amorphous H₁₂Si₁₀₈ (a-Si:H, 10 at.% H), reaction Si-H + HF → Si-F + H2 of one molecule with one Si-H bond, at one 1.49 Å bond picked as typical, with the attacked Si bonded to 2 H and 2 Si, and the leaving H to 1 Si, in the product
functional: r²SCAN+rVV10
remark: a learned potential made the glass
net atomic charge on the attacked Si (Bader): 1.34 e
Bader charge of the fluorine from the molecule: -0.88 e

hydrogenated amorphous silicon carbonitride (SiCN:H) with 39% H (modelled as Si36N22C28H54), reaction Si-H + HF → Si-F + H2 of one molecule with one Si-H bond, at one 1.49 Å bond picked for a low transition state, with the attacked Si bonded to 1 H, 2 N and 1 C, and the leaving H to 1 Si, before the molecule comes
functional: r²SCAN+rVV10
remark: the glass is a bond-switching model
net atomic charge on the attacked Si (Bader): 2.89 e
q_Bader(leaving H): -0.69 e

hydrogenated amorphous silicon carbide (SiC:H) with 42% H (modelled as Si40C44H60), reaction Si-Si + H2 → Si-H + H-Si of one molecule with one Si-Si bond, at one 2.4 Å bond picked as typical, with the attacked Si bonded to 3 C and 1 Si, and the leaving Si to 1 H, 1 C and 2 Si at angles of 106°, 107° and 115° to the bond, at the transition state
functional: r²SCAN+rVV10
remark: the glass is a bond-switching model; other bonds change too; the highest of 2 saddles; a higher saddle may lie on the way
net atomic charge on the attacked Si (Bader): 2.54 e
q_Bader(leaving Si): 1.58 e
net atomic charge of the molecule's attacking H from Bader analysis: -0.59 e
atoms-in-molecules (AIM) net charge of the transferred hydrogen: -0.54 e

a-SiN:H ([H] = 20 at.%, cell composition Si₄₄N₆₂H₂₆), reaction Si-H + H2O → Si-OH + H2 of one molecule with one Si-H bond, at one 1.48 Å bond picked as typical, with the attacked Si bonded to H at 1.48, N at 1.74, N at 1.75 and N at 1.78 Å, and the leaving H to 1 Si, before the molecule comes
functional: r²SCAN+rVV10
remark: the glass is a bond-switching model
net atomic charge on the attacked Si (Bader): 2.97 e
q_Bader(leaving H): -0.66 e

a-SiO₂ (1 OH per 6 Si, Si₃₆O₇₅H₆ supercell), reaction Si-O + HF → Si-F + H-O of one molecule with one Si-O bond, with the unreacted molecule near a typical 1.61 Å bond between the Si to be attacked (4 O neighbors) and the leaving O (2 Si neighbors, bond angle 156°)
functional: r²SCAN+rVV10
remark: the glass is a bond-switching model
net atomic charge on the attacked Si (Bader): 3.27 e
q_Bader(leaving O): -1.62 e
Bader charge of the fluorine from the molecule: -0.80 e
atoms-in-molecules (AIM) net charge of the transferred hydrogen: 0.77 e

Si₃N₄ with an amorphous structure, reaction Si-N + HCl → Si-Cl + H-N of one molecule with one Si-N bond, at one 1.66 Å bond picked for a low product, with the attacked Si bonded to 4 N, and the leaving N to 3 Si at angles of 113° and 121° to the bond, in the product
functional: r²SCAN+rVV10
remark: a learned potential made the glass; other bonds change too; the molecule splits at another bond first; the attacked bond doesn't fully break
net atomic charge on the attacked Si (Bader): 3.04 e
q_Bader(leaving N): -2.08 e
Bader charge of the chlorine from the molecule: -0.79 e
atoms-in-molecules (AIM) net charge of the transferred hydrogen: 0.48 e

methylated silica glass (SiCOH) with equal numbers of methyl groups and Si atoms (simulation cell Si₂₂C₂₂O₃₃H₆₆), reaction Si-CH3 + H2O → Si-OH + CH4 of one molecule with one Si-CH3 bond, one representative bond, no molecule present yet, d(Si–C) = 1.84 Å, attacked Si bound to 3 O + 1 C, leaving C to 3 H + 1 Si, angles to the bond at C = 109°, 111°, 113°
functional: r²SCAN+rVV10
remark: the glass is a bond-switching model
net atomic charge on the attacked Si (Bader): 3.15 e
q_Bader(leaving C): -0.74 e

porous organosilicate glass (SiCOH) with two methyl groups to three Si (modelled as Si27C18O45H54), reaction Si-CH3 + HCl → Si-Cl + CH4 of one molecule with one Si-CH3 bond, at one 1.83 Å bond picked as typical, with the attacked Si bonded to 3 O and 1 C, and the leaving C to 3 H and 1 Si at angles of 110°, 110° and 112° to the bond, with the molecule beside it, before it reacts
functional: r²SCAN+rVV10
remark: the glass is a bond-switching model
net atomic charge on the attacked Si (Bader): 3.15 e
q_Bader(leaving C): -0.80 e
Bader charge of the chlorine from the molecule: -0.39 e
atoms-in-molecules (AIM) net charge of the transferred hydrogen: 0.37 e

Si₄₂C₁₀O₆₄ model of amorphous silicon oxycarbide containing 9 at.% carbon and no hydrogen, reaction Si-O + HCl → Si-Cl + H-O of one molecule with one Si-O bond, at one 1.68 Å bond picked for a low product, with the attacked Si bonded to 3 O and 1 C, and the leaving O to 2 Si at an angle of 125° to the bond, before the molecule comes
functional: r²SCAN+rVV10
remark: the glass is a bond-switching model
net atomic charge on the attacked Si (Bader): 3.14 e
q_Bader(leaving O): -1.61 e

ZrSiO₄ with an amorphous structure, reaction Si-O + H2O → Si-OH + H-O of one molecule with one Si-O bond, at one 1.62 Å bond picked for a low product, with the attacked Si bonded to 4 O, and the leaving O to 1 Si and 2 Zr at angles of 90° and 171° to the bond, in the product
functional: r²SCAN+rVV10
remark: a learned potential made the glass; other bonds change too; the attacked bond doesn't fully break
net atomic charge on the attacked Si (Bader): 3.24 e
q_Bader(leaving O): -1.47 e
Bader charge of the oxygen from the molecule: -1.43 e
atoms-in-molecules (AIM) net charge of the transferred hydrogen: 0.68 e

densified a-SiO₂, reaction Si-O + HF → Si-F + H-O of one molecule with one Si-O bond, bare site, one Si–O bond (1.65 Å, Si–O–Si angle 123°) chosen for a low-lying TS, with 4 O around the Si to be attacked and 2 Si around the leaving O
functional: r²SCAN+rVV10
remark: the glass is a bond-switching model
net atomic charge on the attacked Si (Bader): 3.26 e
q_Bader(leaving O): -1.62 e

hydrogenated amorphous silicon carbonitride (SiCN:H) with 21% H (modelled as Si46N32C26H28), reaction Si-C + HF → Si-F + H-C of one molecule with one Si-C bond, at one 1.91 Å bond picked as typical, with the attacked Si bonded to 2 N and 2 C, and the leaving C to 4 Si at angles of 98°, 118° and 137° to the bond, before the molecule comes
functional: r²SCAN+rVV10
remark: the glass is a bond-switching model
net atomic charge on the attacked Si (Bader): 2.79 e
q_Bader(leaving C): -2.70 e

Si₃₂C₁₆O₄₈H₃₂ model of organosilicate glass (SiCOH) in which one bridge in four is CH₂, reaction Si-O + NH3 → Si-NH2 + H-O of one molecule with one Si-O bond, transition state for one 1.62 Å Si–O bond chosen for a low TS energy, attacked Si bonded to 4 O, leaving O bonded to 2 Si with a bond angle of 135°
functional: r²SCAN+rVV10
remark: the glass is a bond-switching model
net atomic charge on the attacked Si (Bader): 3.23 e
q_Bader(leaving O): -1.53 e
Bader charge of the nitrogen from the molecule: -1.50 e
atoms-in-molecules (AIM) net charge of the transferred hydrogen: 0.57 e

MgSiO₃ with an amorphous structure, reaction Si-O + H2O → Si-OH + H-O of one molecule with one Si-O bond, at one 1.62 Å bond picked as typical, with the attacked Si bonded to 4 O, and the leaving O to 1 Si and 2 Mg at angles of 98° and 130° to the bond, with the molecule beside it, before it reacts
functional: r²SCAN+rVV10
remark: a learned potential made the glass; other bonds change too
net atomic charge on the attacked Si (Bader): 3.23 e
q_Bader(leaving O): -1.62 e
Bader charge of the oxygen from the molecule: -1.39 e
atoms-in-molecules (AIM) net charge of the transferred hydrogen: 0.66 e

fluorinated silica glass (SiOF) at 7 at.% F (simulated as Si₃₆F₈O₆₈), reaction Si-F + H2O → Si-OH + HF of one molecule with one Si-F bond, at one 1.59 Å bond picked for a low transition state, with the attacked Si bonded to 1 F and 3 O, and the leaving F to 1 Si, before the molecule comes
functional: r²SCAN+rVV10
remark: the glass is a bond-switching model
net atomic charge on the attacked Si (Bader): 3.28 e
q_Bader(leaving F): -0.85 e

amorphous SiOCN with 11% H (modelled as Si40O40N18C10H14), reaction Si-C + NH3 → Si-NH2 + H-C of one molecule with one Si-C bond, at one 1.88 Å bond picked as typical, with the attacked Si bonded to 2 O, 1 N and 1 C, and the leaving C to 2 H and 2 Si at angles of 106°, 106° and 129° to the bond, at the transition state
functional: r²SCAN+rVV10
remark: the glass is a bond-switching model
net atomic charge on the attacked Si (Bader): 3.12 e
q_Bader(leaving C): -1.27 e
Bader charge of the nitrogen from the molecule: -1.48 e
atoms-in-molecules (AIM) net charge of the transferred hydrogen: 0.43 e

borosilicate glass with four B to 15 Si (modelled as Si30B8O72), reaction Si-O + H2O → Si-OH + H-O of one molecule with one Si-O bond, at one 1.63 Å bond picked for a low transition state and for a low product, with the attacked Si bonded to 4 O, and the leaving O to 1 B and 1 Si at an angle of 137° to the bond, in the product
functional: r²SCAN+rVV10
remark: the glass is a bond-switching model
net atomic charge on the attacked Si (Bader): 3.26 e
q_Bader(leaving O): -1.46 e
Bader charge of the oxygen from the molecule: -1.46 e
atoms-in-molecules (AIM) net charge of the transferred hydrogen: 0.66 e

organosilicate glass (SiCOH) with CH3/Si = 1/3 (Si₃₀C₁₀O₅₅H₃₀ model), reaction Si-CH3 + HF → Si-F + CH4 of one molecule with one Si-CH3 bond, at one 1.83 Å bond picked for a low transition state, with the attacked Si bonded to 3 O and 1 C, and the leaving C to 3 H and 1 Si at angles of 109°, 111° and 113° to the bond, before the molecule comes
functional: r²SCAN+rVV10
remark: the glass is a bond-switching model
net atomic charge on the attacked Si (Bader): 3.15 e
q_Bader(leaving C): -0.81 e

a-SiOₓ (x = 1.5, Si₄₄O₆₆ model), reaction Si-O + HF → Si-F + H-O of one molecule with one Si-O bond, at one 1.63 Å bond picked as typical, with the attacked Si bonded to 3 O and 1 Si, and the leaving O to 2 Si at an angle of 137° to the bond, at the transition state
functional: r²SCAN+rVV10
remark: the glass is a bond-switching model
net atomic charge on the attacked Si (Bader): 2.29 e
q_Bader(leaving O): -1.55 e
Bader charge of the fluorine from the molecule: -0.83 e
atoms-in-molecules (AIM) net charge of the transferred hydrogen: 0.69 e

amorphous SiBCN with 8% H (modelled as Si28B24N54C8H10), reaction Si-C + HF → Si-F + H-C of one molecule with one Si-C bond, at one 1.82 Å bond picked for a low transition state, with the attacked Si bonded to 3 N and 1 C, and the leaving C to 1 B and 2 Si at angles of 106° and 133° to the bond, with the molecule beside it, before it reacts
functional: r²SCAN+rVV10
remark: the glass is a bond-switching model; other bonds change too
net atomic charge on the attacked Si (Bader): 3.04 e
q_Bader(leaving C): -2.57 e
Bader charge of the fluorine from the molecule: -0.80 e
atoms-in-molecules (AIM) net charge of the transferred hydrogen: 0.68 e

amorphous Si2N2O, reaction Si-O + H2O → Si-OH + H-O of one molecule with one Si-O bond, at one 1.63 Å bond picked for a low transition state, with the attacked Si bonded to 3 O and 1 N, and the leaving O to 2 Si at an angle of 122° to the bond, in the product
functional: r²SCAN+rVV10
remark: a learned potential made the glass; the attacked bond doesn't fully break
net atomic charge on the attacked Si (Bader): 3.21 e
q_Bader(leaving O): -1.52 e
Bader charge of the oxygen from the molecule: -1.43 e
atoms-in-molecules (AIM) net charge of the transferred hydrogen: 0.68 e

amorphous Si₅₂N₅₆H₁₆ (a model of Si-rich SiN:H at 13 at.% H concentration), reaction Si-N + H2 → Si-H + H-N of one molecule with one Si-N bond, initial state with the molecule next to one 1.85 Å bond chosen for a low-lying saddle point, target Si bound to 4 N, departing N bound to 3 Si at 110° and 131° from the bond
functional: r²SCAN+rVV10
remark: the glass is a bond-switching model
net atomic charge on the attacked Si (Bader): 3.03 e
q_Bader(leaving N): -2.25 e
net atomic charge of the molecule's attacking H from Bader analysis: -0.01 e
atoms-in-molecules (AIM) net charge of the transferred hydrogen: 0.00 e

Si₄O₅N₂ with an amorphous structure, reaction Si-O + NH3 → Si-NH2 + H-O of one molecule with one Si-O bond, at one 1.61 Å bond picked as typical, with the attacked Si bonded to 3 O and 1 N, and the leaving O to 2 Si at an angle of 131° to the bond, before the molecule comes
functional: r²SCAN+rVV10
remark: a learned potential made the glass
net atomic charge on the attacked Si (Bader): 3.21 e
q_Bader(leaving O): -1.63 e